We ran SOGGA11 on the point defect $\mathrm{Cs_{K}}$ in cubic potassium hexafluoromanganate(IV) (1 in every 8 substituted) (remark: doubtful: it includes the strain energy of another functional's geometry) and found that its substitution energy is 0.00 eV.
We ran r2SCAN+rVV10 on the (10$\bar{1}$0) surface of Nb$_4$Mo$_3$Ru$_2$ intermetallic [P$\bar{3}$m1, trigonal] (t$_{film}$ = 7.7 Å) (remark: doubtful: it includes the strain energy of another functional's geometry) and found that its surface energy is 3.16 J/m2.
When pentacopper silicide [P$\bar{6}$2m, hexagonal] is calculated with PET-OMAD-S (machine-learned potential), the elastic constant C44 is 49.36 GPa, the Poisson's ratio (Hill average) is 0.349, the longitudinal speed of sound in a polycrystal is 5.007 km/s, the transverse speed of sound in a polycrystal is 2.413 km/s and the elastic Debye temperature is 358.4 K.
We ran DFT (PBEsol) on the point defect $\mathrm{As_{Te}}$ in ordered Cd$_{0.75}$Hg$_{0.25}$Se$_{0.5}$Te$_{0.5}$ [Amm2, orthorhombic] (1 in every 8 substituted) and found that its calculated gap between filled and empty levels is 0.000 eV.